formula	space group	theory	maximum local magnetic moment [μB]	magnetisation μ0M [T]	magnitude of the spin polarisation of the Fermi-level density of states [%]	energy of the lowest non-ferromagnetic order relative to the ferromagnetic state [meV per magnetic atom]
RuOF₃	Immm	r2SCAN+rVV10	1.13	0.00	0.0	-180